DFT results

Calculations on Bi substituting for Sn in HfSnSiGeO8 in Imm2 (1 in 4) with DFT-PBE yield a maximum site-projected spin moment of 0.208 μ_B.